DFT results

compound; space group; case; theory; remark; result
monoclinic InGaZnO4; P2/m, No. 10; zinc-on-gallium antisite adjacent to an aluminum-for-gallium substitution, Ga and Zn ordered in rows, charge 0, spin 1/2, about Cs symmetry, nucleus: O with 1 Al at 1.93 Å and 3 Zn at 1.99 to 2.00 Å, 2.51 Å from the atom with the most spin; HSE; -; "¹⁷O HFC principal value A_ii (lowest in magnitude) 1.19 MHz; ¹⁷O principal hyperfine coupling constant (middle by magnitude) 1.33 MHz; ¹⁷O HFC principal value A_ii (greatest in magnitude) -54.2 MHz; core spin-polarisation contribution to A_iso(¹⁷O) 15.7 MHz"
the aqueous cleavage of the Si-C bond of Si(OH)F2-CH2SiH3 (a cluster model of SiC or SiCO) by HF; -; 3 further explicit waters, etchant at 1 mol/L, associative path; ωB97M-V/SMD//B3LYP-D4; this method missed its lab check; "Gibbs free energy of activation ΔG‡ at 25 °C for the greatest climb from the reactants or any previously reached minimum 146.4 kJ mol⁻¹; decadic logarithm of the Eyring–Polanyi rate per bond in s⁻¹ at 25 °C with etchant at 1 mol dm⁻³ -12.9; Eyring log(k_2/M⁻¹ s⁻¹) per bond at 25 °C and infinite dilution -12.9"
(111) surface of silicon with every outermost atom terminated by a single fluorine atom; -; etch step (*Si)3SiF + HCl(g) → (*Si)2SiClF + *SiH (HCl breaking the Si-Si back bond), 1.15 nm² cell; HSE06-D3(BJ)//r2SCAN+rVV10; r2SCAN+rVV10 missed its lab check on barriers; "activation barrier relative to the adsorbed reactants 1.93 eV; saddle-point energy relative to the separated-reactant asymptote 1.82 eV; reverse barrier 1.86 eV; E_a,overall (largest value of later-state energy minus earlier-state energy) 1.93 eV"
NbF5 adsorbed on silanol-terminated α-cristobalite SiO2(101), 4.9 single (non-geminal) silanols per nm²; -; coverage 0.61 per nm², intact; HSE06-D3//r2SCAN+rVV10; "the same calculation in r2SCAN+rVV10 missed its lab check; counts from the monomer, though the vapour can be largely dimers"; adsorption energy, defined as E(adsorbate/surface) − E(surface) − E(free adsorbate) -1.18 eV
the gas-phase ion-pair formation e⁻ + HfOCl2 → HfOCl⁺ + Cl⁻ + e⁻; -; -; ωB97M-V//ωB97X-D3(BJ); not checked against measurements; E_th (thermochemical, 0 K) 9.09 eV
rhombohedral LuHCl; R-3m, No. 166; r2SCAN structure; GGA-PBEsol; without dispersion, so weakly bound layers or chains may lie too far apart; "Sharvin conductance per unit area through the (0001) plane 0.0200 ×10¹⁵ S/m²; Sharvin conductance per unit area through the (10-10) plane 0.138 ×10¹⁵ S/m²; Sharvin conductance per unit area through the (11-20) plane 0.137 ×10¹⁵ S/m²; Sharvin conductance per unit area through the (10-11) plane 0.137 ×10¹⁵ S/m²"
isolated neutral Sr–Pb atom pair; -; lowest electronic state found, classical scattering by the repulsive part of the potential, by centre-of-mass energy; scalar-relativistic MP2; not checked against measurements; "elastic momentum-transfer cross section Q_m at 100 eV 5.80 Å²; elastic momentum-transfer cross section Q_m at 300 eV 3.62 Å²; elastic momentum-transfer cross section Q_m at 1000 eV 2.05 Å²; elastic momentum-transfer cross section Q_m at 3000 eV 1.12 Å²"
gaseous Ge(OH)3; -; name: trihydroxogermanium; ωB97M-V//ωB97X-D3(BJ); -; "energy change on structural relaxation of the cation after vertical ionization -1.31 eV; energy of the optimised anion relative to the vertically formed anion -1.00 eV"